Computed values

According to MS0, a neutral vacant Li site in Li2KAs (R-3m, #166) (52-atom host supercell) has a theoretical widest gap near the Fermi level of 1.098 eV and a theoretical gap between filled and empty levels of 0.000 eV. According to DD-r2SCANH, PdSr2O4 (Pbam, #55) has a theoretical widest gap near the Fermi level of 2.409 eV and a theoretical gap between filled and empty levels of 2.409 eV. At the DFT (PBEsol) level, the (100) surface plane of PdRb2SSe (Imm2, #44) (7.4 Å thick film) shows a surface energy of 0.68 J/m2. At the DFT-LDA level, Zn substituting for Al (site 2 of 2) in AlInO3 (R3, #146) (1 in every 8 substituted) (remark: doubtful: it includes the strain energy of another functional's geometry) shows a substitution energy of 5.82 eV.